First-principles data

According to GGA-PBEsol, MoMn2O6 [#162] (remark: doubtful) has a heat of formation of -1.84 eV atom⁻¹.
According to optB88-vdW, Hf2ZrS2Se4 [C2/m] (-2% biaxial strain in the (001) plane) has a calculated E_g^dir of 0.590 eV.
At the r²SCAN level, AgCu2AsTe4 [I-42m] (+0.8% biaxial strain in the (001) plane) shows a lowest zone-center optical phonon frequency (negative if imaginary) of 35.40 cm-1.
At the GGA-PBEsol level, Na2ZrF6 [P-31m] shows an orientationally averaged electronic relative permittivity ε_r,∞ of 2.104, an orientationally averaged refractive index in the long-wavelength limit of 1.451 and a signed birefringence (n_ε − n_ω) of 0.007.
According to GGA-PBEsol, TiRhP [P-62m] has a bulk modulus of 225 GPa.
At the mBJ level, K2CaPbO4 [#10] shows a conduction-band effective mass of 0.60 m_0.
According to rigid-ion Morse (force field), Mg4ZnO5 [#71] has a volume of 9.4 A^3/atom.
According to HSE06+D3, VF5 [P4/n] (at 1.5 GPa) has a calculated E_g^dir of 5.377 eV.
According to r²SCAN+D3(BJ), Hf2SnPtSe8 [#10] (-1.2% uniaxial strain along [100]) has a D(E) averaged from about 0.4 eV below to about 0.4 eV above E_F of 0.218 states/eV per atom, an energy difference ΔE with respect to the unstrained lattice of 0.815 meV atom⁻¹ and a uniaxial stress (tension positive) of -0.913 GPa.
According to HSE, Li2CdGeS2Se2 [#5] has a calculated E_g^dir of 2.869 eV.
At the r²SCAN level, Ag3Al2GaSe6 [C2] shows a conduction-band effective mass of 0.14 m_0.
According to HSE, In2Al2PAs3 [#156] has a unit-cell parameter a of 4.121 Å, a lattice constant c of 13.55 Å, a ρ_calc of 4.493 g/cm^3, a mean nearest-neighbour distance of 2.473 Å, a d_min(Al–first shell) of 2.372 Å and a longest Al–neighbour distance in the first coordination sphere of 2.502 Å.
At the r²SCAN level, NbRu2Ni [P4/mmm] shows a volume of 13.7 A^3/atom.
At the LAK level, Hf3CN2 [#139] (remark: doubtful: it includes the strain energy of another functional's geometry) shows a heat of formation of -1.63 eV atom⁻¹.
At the r²SCAN+D3(BJ)-ATM+SOC level, ScAg2Zn [#225] shows a heat of formation of -0.22 eV atom⁻¹.
At the PET-OMat-S (machine-learned potential) level, Al4AsSb3 [P3m1] shows a heat of formation of -0.20 eV atom⁻¹.